Calculations on W2SiSe4S2 in P-3m1 with r2SCAN+rVV10 yield a volume of 19.8 Å³ per atom.
Calculations on Al2Si5As2 in P3m1 with Boltzmann transport at a constant relaxation time (r2SCAN's bands fitted to HSE06's, with spin-orbit coupling) yield a Seebeck coefficient with 10²⁰ electrons per cm³ at 300 K from the bands alone of -131 μV/K, a conductivity mass with 10²⁰ holes per cm³ at 300 K of 1.28 mₑ, a Seebeck coefficient with 10²⁰ holes per cm³ at 300 K from the bands alone of 127 μV/K, a ratio of the best axis's peak power factor with electrons at 300 K to the worst axis's at that doping of 1000, a ratio of the best axis's peak power factor with holes at 300 K to the worst axis's at that doping of 10.7 and a complexity factor with 10²⁰ electrons per cm³ at 300 K of 5.0.
With r2SCAN+U, we obtain for columbite-type cadmium metavanadate a magnetic moment of 0.00 μB per atom.
Calculations on YTc2 in Fd-3m with r2SCAN meta-GGA yield a density of 8.58 g/cm³, an energy above competing phases of 31 meV/atom, a cohesive energy of 5.69 eV/atom and a states at Fermi level of 1.13 per eV per atom.
Calculations on Ir2FeSn in I4/mmm with r2SCAN meta-GGA yield a density of 15.26 g/cm³, a cohesive energy of 5.68 eV/atom and a states at Fermi level of 0.246 per eV per atom.
Calculations on Sc2CoBe3 in R-3m with r2SCAN meta-GGA yield a largest atomic moment of 1.20 μB, a magnetisation of 0.12 T, a size of the spin polarisation at Fermi level of 3 % and a lead of parallel spins over the best other order of 65 meV per magnetic atom.
With DFT (PBEsol), we obtain for Rh2Ir in R-3m a volume of 13.7 Å³ per atom.
Calculations on TiAuIn in F-43m (temperature: 600, bands: hse06, carriers: electrons, doping: 19) with perturbation theory (r2SCAN) yield an electronic permittivity, as AMSET was given it of 24.7.
With r2SCAN meta-GGA, we obtain for Pa2Fe3Co in P63/mmc a lowest optical vibration at Γ of 54 cm⁻¹ and a highest vibration at Γ, without the longitudinal shift of 295 cm⁻¹.
Calculations on Hf2TlC MAX phase with r2SCAN meta-GGA yield a magnetic moment of 0.00 μB per atom.
Calculations on WSiO4 in Cc with r2SCAN+U yield a shear modulus of 97 GPa and a Young's modulus of 253 GPa.
With perturbation theory for the dielectric response (r2SCAN), we obtain for Li2Ge2S5 in Imm2 an electronic permittivity behind the polarons of 4.73.
Calculations on Hf2ZrGeO8 in I-42m with r2SCAN meta-GGA yield a bulk modulus of 224 GPa.
With r2SCAN meta-GGA, we obtain for ScPtP in Pnma a magnetic moment of 0.00 μB per atom.
With r2SCAN meta-GGA, we obtain for SrPd2Al2(0 0 1) surface in I4/mmm a surface energy of 0.92 J/m².
Calculations on YAl(BO3)2 in R-3 with r2SCAN meta-GGA yield a density of 3.98 g/cm³, an energy above competing phases of 17 meV/atom and a cohesive energy of 6.88 eV/atom.
Calculations on GaAlTe2 in P63mc (carriers: electrons) with full matrix elements in PBEsol, on HSE06's bands yield an electron mobility from full matrix elements of 190 cm²/(V s).
Calculations on Y3RuSe2 in Immm with r2SCAN meta-GGA yield a formation energy of -1.39 eV per atom.
Calculations on AuZn2InSb8 in P21 with r2SCAN meta-GGA yield a volume of 32.8 Å³ per atom.
Calculations on Ta3B8 in P6/mmm (spin-orbit: if heavy) with the bands' velocities (r2SCAN, with PBEsol's spin-orbit correction) yield a plasma energy in r2SCAN, with any correction for spin-orbit coupling of 4.54 eV.
With r2SCAN+rVV10, we obtain for InTaN2 in I-42d a density of 7.35 g/cm³, an energy above competing phases of 333 meV/atom and a cohesive energy of 5.71 eV/atom.
Calculations on Cu3AuO2 in R-3m (temperature: 900, bands: hse06, carriers: electrons, doping: 19) with perturbation theory (r2SCAN+U) yield an electronic permittivity, as AMSET was given it of 7.5.
Calculations on ScIr3B in P63/mmc with Meep, on r2SCAN yield a wire-grid extinction ratio at 365 nm of 29.2 dB and a wire-grid transmittance at 365 nm of 66 %.
Calculations on HfTa2Te2 in I4mm with r2SCAN+rVV10 yield a density of 11.49 g/cm³, an energy above competing phases of 133 meV/atom, a cohesive energy of 6.13 eV/atom and a states at Fermi level of 0.36 per eV per atom.